amorphous ternary oxide containing indium and zinc in a mole ratio of 2 to 1, In atom (bonded to 5 O; 3.65 Å from the defect) at interstitial H (charge +1; as a hydroxyl; nearest metals Zn at 2.7 Å, In at 2.7 Å, In at 2.9 Å, Zn at 3.0 Å and In at 3.2 Å)
functional: DFT-r2SCAN
remark: not checked against measurements; a learned potential made the glass; without the cell's charged background, about 0.2 eV higher per unit of positive charge; with the core hole its sign may differ
In 1s binding energy shift in the initial-state approximation, relative to the In mean in the pristine film: -0.27 eV
initial-state In 1s core-level binding energy shift relative to the same atom in the defect-free structure: -0.15 eV

anatase TiO2 with 1 Lu for Ti and 1 Ta for Ti in 8 formula units, lowest arrangement found, stress-free, space group P2
functional: r²SCAN+rVV10
remark: not checked against measurements
smallest of the lattice parameters a, b and c: 3.831 Å
length of the second-longest cell vector: 3.831 Å
longest unit-cell edge: 9.784 Å
V/Z: 35.91 Å3
max. displacement from ideal site: 0.19 Å

hydroxylated (111) surface of bixbyite In$_{2}$O$_{3}$ with a bridging OH density of 3.4 nm⁻², band of the bend of OH bonded to Hf and In (the higher in wavenumber of 2 such; one mode per cell) at the reacting site after the step O-H* + HfCl4 → O-HfCl3* + HCl, simulation cell of 1.8 nm²
functional: rev-vdW-DF2
remark: not checked against measurements; noisy force constants; the product may have lower forms
infrared intensity I$_{⊥}$ (per cell, field perpendicular to the surface plane): 44 km/mol

HF-promoted aqueous hydrolysis of the Si-Si bond of SiH$_{2}$(SiH$_{3}$)-SiH$_{3}$ (Si cluster model), 3 additional explicit water molecules, 1 M etchant, direct pathway without adduct formation
functional: r²SCAN-D4/SMD//B3LYP-D4
remark: this method missed its lab check
ΔG of the reactant complex vs. separated reactants (25 °C): 29.5 kJ/mol
ΔG‡ relative to separated reactants (Si-O forming, Si-Si breaking, 4 H transfers, 25 °C): 137.7 kJ/mol
ΔG$_{PC}$ relative to isolated reactants (T = 25 °C): -29.8 kJ/mol